When the aqueous cleavage of the Ti-N bond of Ti(NH2)3-NHTi(NH2)3 (a cluster model of a nitrogen-rich nitride of Ti) by HCl (3 additional explicit water molecules, 1 M preassociated etchant, direct pathway without adduct formation) is calculated with ωB97M-V/C-PCM//B3LYP-D4 (remark: this method missed its lab check; includes the metal's uptake of water; the metal may hold too few waters; forms with a further bridge, which can be much lower, were left out), the G(reactant complex) − G(separated reactants) at 25 °C is -433.4 kJ mol⁻¹, the Gibbs free energy of activation for Ti–N bond cleavage at 25 °C relative to the separated reactants is -365.6 kJ mol⁻¹ and the Gibbs free energy change from the separated reactants to the product complex at 25 °C is -386.8 kJ mol⁻¹. When the oxidation of the Si–Ge bond in SiH(GeH3)(OH)-GeH3 (a cluster model of SiGe) by aqueous H2O2 in the presence of NH3 (+3 explicit H2O, [preassociated etchant] = 1 M, stepwise oxidation) is calculated with LC-ωPBE-D3(BJ)/SMD//B3LYP-D4 (remark: this method missed its lab check), the G(reactant complex) − G(separated reactants) at 25 °C is 18.2 kJ mol⁻¹, the free energy of TS1 (Si–O formation with H transfer) relative to the isolated reactants at 25 °C is 38.7 kJ mol⁻¹, the Gibbs free energy of the intermediate (adduct) relative to the separated reactants at 25 °C is 35.1 kJ mol⁻¹, the Gibbs free energy change from the free reactants to the second transition state (Ge–O bond forms as the Si–Ge and O–O bonds break and hydrogen is transferred) at 25 °C is 67.6 kJ mol⁻¹ and the Gibbs free energy change from the separated reactants to the product complex at 25 °C is -428.6 kJ mol⁻¹. When splitting of Si(CH3)(OH)2–CH3 (a cluster mimicking low-k organosilica) at the Si–C bond by OH⁻ under aqueous conditions (3 additional explicit water molecules, 1 M etchant, associative mechanism) is calculated with PBE0-D3(BJ)/SMD//B3LYP-D4 (remark: this method missed its lab check), the G(reactant complex) − G(separated reactants) at 25 °C is -2.4 kJ mol⁻¹, the G_rel of the 1st TS (forming Si–O bond, 25 °C, zero at separated reactants) is 71.2 kJ mol⁻¹, the Gibbs free energy of the intermediate (adduct) relative to the separated reactants at 25 °C is 63.5 kJ mol⁻¹, the ΔG of TS2 vs. separated reactants (Si–C cleavage + H transfer, 25 °C) is 137.6 kJ mol⁻¹ and the Gibbs free energy change from the separated reactants to the product complex at 25 °C is -88.4 kJ mol⁻¹. When the aqueous cleavage of the Si-O bond of Si(OSiH3)(OH)F-OSiH3 (a cluster model of SiO2) by HF with H3PO4 (3 further explicit waters, etchant at 1 mol/L, its parts already together, associative path) is calculated with ωB97M-V/C-PCM//B3LYP-D4 (remark: this method missed its lab check), the G(reactant complex) − G(separated reactants) at 25 °C is 28.4 kJ mol⁻¹, the free energy of TS1 (Si–F formation with H transfer) relative to the isolated reactants at 25 °C is 39.7 kJ mol⁻¹, the relative Gibbs energy of TS2 (hydrogen transfer, 25 °C, separated reactants as zero) is 47.5 kJ mol⁻¹, the second-intermediate free energy referenced to the free reactants (adduct, 25 °C) is 31.7 kJ mol⁻¹, the Gibbs free energy change from the isolated reactants to transition state 3 (silicon–oxygen bond scission) at 25 °C is 40.8 kJ mol⁻¹ and the Gibbs free energy change from the separated reactants to the product complex at 25 °C is 24.6 kJ mol⁻¹. We ran ωB97M-V/SMD//B3LYP-D4 on Si-O bond breaking by H3PO4 in the water-solvated Si(CH3)(OH)2-OSiH3 cluster model of a low-permittivity organosilicate (4 additional explicit water molecules, 1 M etchant, associative mechanism) (remark: this method missed its lab check) and found that its G(reactant complex) − G(separated reactants) at 25 °C is 21.5 kJ mol⁻¹, its G_rel of the 1st TS (forming Si–O bond, 25 °C, zero at separated reactants) is 74.5 kJ mol⁻¹, its Gibbs free energy of the intermediate (adduct) relative to the separated reactants at 25 °C is 70.7 kJ mol⁻¹, its ΔG_TS2 (Si-O breaking + H transfer, T = 25 °C, relative to the free reactants) is 82.2 kJ mol⁻¹ and its Gibbs free energy change from the separated reactants to the product complex at 25 °C is 24.1 kJ mol⁻¹. When the aqueous cleavage of the Si-N bond of Si(OSi(OH)3)(OH)2-NHSiH3 (a cluster model of nitride with silica on it) by H2F3⁻ (3 additional explicit water molecules, 1 M etchant, associative mechanism) is calculated with r2SCAN-D4/SMD//B3LYP-D4 (remark: this method missed its lab check), the G(reactant complex) − G(separated reactants) at 25 °C is -3.2 kJ mol⁻¹, the G_rel of the 1st TS (forming Si–F bond, 25 °C, zero at separated reactants) is 21.6 kJ mol⁻¹, the Gibbs free energy of the intermediate (adduct) relative to the separated reactants at 25 °C is -34.7 kJ mol⁻¹, the ΔG of TS2 vs. separated reactants (Si–N cleavage, 25 °C) is -22.4 kJ mol⁻¹ and the Gibbs free energy change from the separated reactants to the product complex at 25 °C is -74.4 kJ mol⁻¹. We ran ωB97M-V/SMD//B3LYP-D4 on the aqueous oxidation of the Ge-Si bond of Ge(SiH3)2(OH)-SiH3 (a cluster model of SiGe) by H2O2 with HCl (3 further explicit waters, etchant at 1 mol/L, its parts already together, multistep oxidation) (remark: this method missed its lab check) and found that its G(reactant complex) − G(separated reactants) at 25 °C is 7.4 kJ mol⁻¹, its free energy of TS1 (Si–O formation with H transfer) relative to the isolated reactants at 25 °C is 73.4 kJ mol⁻¹, its Gibbs energy at 25 °C of intermediate 1 (bond not yet cleaved) with respect to the infinitely separated reactants is 61.9 kJ mol⁻¹, its ΔG of TS2 vs. separated reactants (Ge–Si cleavage, 25 °C) is 81.9 kJ mol⁻¹, its G(INT2) − G(separated reactants) at 25 °C (bond cleaved, no new bond in its place) is 40.7 kJ mol⁻¹ and its Gibbs energy of the third transition state relative to the separated reactants (Ge-O forms, O-O breaks and 2 H transfers, 25 °C) is 81.6 kJ/mol. We ran PBE0-D3(BJ)/SMD//B3LYP-D4 on the aqueous cleavage of the Si-N bond of Si(NH2)F2-NHSiH3 (a cluster model of silicon nitride) by HO2⁻ (keeping its O-O bond) (3 further explicit waters, etchant at 1 mol/L, associative path) (remark: this method missed its lab check) and found that its G(reactant complex) − G(separated reactants) at 25 °C is 11.6 kJ mol⁻¹, its G_rel of the 1st TS (forming Si–O bond, 25 °C, zero at separated reactants) is 33.3 kJ mol⁻¹, its Gibbs energy change from the separated reactants to the first intermediate (adduct) at 25 °C is -19.4 kJ mol⁻¹, its relative Gibbs energy of TS2 (hydrogen transfer, 25 °C, separated reactants as zero) is -6.6 kJ mol⁻¹, its second-intermediate free energy referenced to the free reactants (adduct, 25 °C) is -11.9 kJ mol⁻¹ and its relative Gibbs energy of transition state 3 (Si-O formation and 2 H transfers, separated reactants = 0, 25 °C) is 13.8 kJ mol⁻¹. We ran ωB97M-V/C-PCM//B3LYP-D4 on the aqueous cleavage of the In-Sb bond of In(OH)2(H2O)-SbH2 (a cluster model of InSb) by acid hydrolysis with H3O⁺ (3 further explicit waters, etchant at 1 mol/L, hydrolysis) (remark: this method missed its lab check; includes the metal's uptake of water; the metal may hold too few waters) and found that its G(reactant complex) − G(separated reactants) at 25 °C is -62.5 kJ mol⁻¹, its Gibbs free energy of the intermediate (bond intact, no new ligand other than water on the metal) relative to the separated reactants at 25 °C is 29.5 kJ mol⁻¹, its ΔG of TS2 vs. separated reactants (In–Sb cleavage, 25 °C) is 41.4 kJ mol⁻¹ and its Gibbs free energy change from the separated reactants to the product complex at 25 °C is 16.9 kJ mol⁻¹. When the aqueous cleavage of the In-N bond of InCl2(H2O)-NHIn(OH)2(H2O) (a cluster model of InN) by HF with H3O⁺ (3 further explicit waters, etchant at 1 mol/L, its parts already together, a path on which the metal first binds the new group) is calculated with ωB97M-V/C-PCM//B3LYP-D4 (remark: this method missed its lab check; includes the metal's uptake of water; the metal may hold too few waters; forms with a further bridge, which can be much lower, were left out), the G(reactant complex) − G(separated reactants) at 25 °C is -117.5 kJ mol⁻¹, the G_rel of the 1st TS (forming In–F bond, 25 °C, zero at separated reactants) is -106.0 kJ mol⁻¹, the ΔG(separated reactants → intermediate) at 25 °C, with the bond still intact and a new ligand other than water on the metal is -125.6 kJ mol⁻¹ and the ΔG_TS2 (In-N breaking + H transfer, T = 25 °C, relative to the free reactants) is -60.9 kJ mol⁻¹. When Si-C bond breaking by H3PO4 in the water-solvated Si(OH)2F-CH3 cluster model of a low-permittivity organosilicate (3 additional explicit water molecules, 1 M etchant, associative mechanism) is calculated with ωB97M-V/SMD//B3LYP-D4 (remark: this method missed its lab check), the G(reactant complex) − G(separated reactants) at 25 °C is 17.7 kJ mol⁻¹, the G_rel of the 1st TS (forming Si–O bond, 25 °C, zero at separated reactants) is 47.6 kJ mol⁻¹, the Gibbs free energy of the intermediate (adduct) relative to the separated reactants at 25 °C is 41.6 kJ mol⁻¹, the relative Gibbs energy of TS2 at 25 °C (Si-C cleavage and 2 H transfers, separated reactants = 0) is 170.1 kJ mol⁻¹ and the Gibbs free energy change from the separated reactants to the product complex at 25 °C is -65.4 kJ mol⁻¹. When the wet-etch step in which HF in water breaks the Zr-O bond of the ZrO2 cluster model Zr(OH)3-OZr(OH)3 (with 4 extra explicit water molecules and 1 M etchant, route where the new group first attaches to the metal) is calculated with ωB97M-V/SMD//B3LYP-D4 (remark: this method missed its lab check; includes the metal's uptake of water; the metal may hold too few waters; forms with a further bridge, which can be much lower, were left out), the G(reactant complex) − G(separated reactants) at 25 °C is -90.9 kJ mol⁻¹, the G_rel of the 1st TS (forming Zr–F bond, 25 °C, zero at separated reactants) is -61.9 kJ mol⁻¹, the ΔG of the first intermediate (bond unbroken, new non-aqua ligand on the metal) vs. separated reactants at 25 °C is -128.1 kJ mol⁻¹, the ΔG(TS2, 2 H transfers) vs. separated reactants at 25 °C is -97.6 kJ mol⁻¹, the G_rel of intermediate 2 after coordination of a new non-water ligand to the metal and before bond cleavage (25 °C, reference: separated reactants) is -139.4 kJ mol⁻¹ and the relative free energy of TS3 (2 H transfers, 25 °C, isolated reactants = 0) is -83.4 kJ mol⁻¹.